| crystal | symmetry | theory | V/N [Å³/atom] |
|---|---|---|---|
| Si$_2$GeN$_4$ | P2$_1$/m | PBE | 11.3 |